Simulation summary

- Sn-for-Ni substitution at the (011) twin boundary of MnP-structure NiSi, solute concentration per unit boundary area: 3.01 nm⁻²: r2SCAN (remark: the solute changed the boundary's structure) nearest-neighbor Sn-Ni distance (shortest) 2.62 Å, nearest-neighbor Sn-Si distance (shortest) 2.63 Å, Bader partial charge on the Sn solute 0.41 e, normal expansion relative to the clean grain boundary 0.57 Å